{"compound": "F diffusion along the Σ11 (332)[1-10] symmetric tilt grain boundary in bcc W", "method": "RPBE", "remark": "the same calculation in r2SCAN missed its lab check", "ΔE for moving the solute from its most stable bulk W site to the segregation site (negative = downhill) [eV]": -2.71}